Computed values

* La2Rh3GaSi4 [P-4m2]: DFT (PBEsol) density of states within about 0.4 eV of the Fermi level 0.566 states/eV per atom
* NbW3S3Se5 [P3m1, no. 156]: r2SCAN+rVV10 density of states within about 0.4 eV of the Fermi level 0.245 states/eV per atom
* V9W intermetallic [P2_1/m, no. 11]: HSE03 density of states within about 0.4 eV of the Fermi level 1.266 states/eV per atom
* hafnium titanium niobium silicide Hf2TiNbSi8 [C222, no. 21]: DFT (r2SCAN) density of states within about 0.4 eV of the Fermi level 0.253 states/eV per atom
* Zn3In2Ge3N8 [Cmm2]: HSEsol density of states within about 0.4 eV of the Fermi level 0.032 states/eV per atom
* ordered In0.5Ga1.5NAs [Pm, no. 6], selenium dopant on an arsenic site (next to 3 Ga and 1 In), 1 in 8: DFT (PBEsol) density of states within about 0.4 eV of the Fermi level 0.095 states/eV per atom
* hafnium sulfide Hf2S [P6_3/mmc, no. 194], iodine dopant on a sulfur site, 1 in 8: DFT (r2SCAN) density of states within about 0.4 eV of the Fermi level 0.487 states/eV per atom
* SrPdIn [Pnma]: hybrid DFT (HSE06) density of states within about 0.4 eV of the Fermi level 0.398 states/eV per atom
* MnFe7 intermetallic [P4/mmm, no. 123], copper dopant on a manganese site, 1 in 4: DFT (PBEsol) density of states within about 0.4 eV of the Fermi level 1.063 states/eV per atom, spin polarisation near the Fermi level 32.28 %, net spin moment of the cell 61.09 μB, largest spin moment on one atom 2.319 μB
* barium tantalum tin oxide Ba3TaSn2O9 [P4/mmm, no. 123], nitrogen dopant on an oxygen site (site 4 of 4), 1 in 18: hybrid DFT (HSE06) density of states within about 0.4 eV of the Fermi level 0.039 states/eV per atom
* tin germanide Sn5Ge7 [P2, no. 3], neutral germanium-site vacancy (site 4 of 4), 24-atom cell: DFT (PBEsol) density of states within about 0.4 eV of the Fermi level 0.296 states/eV per atom
* Hf5Ge4 [P63/mcm], neutral Hf vacancy (8-fold site), 36-atom cell: N12 density of states within about 0.4 eV of the Fermi level 0.457 states/eV per atom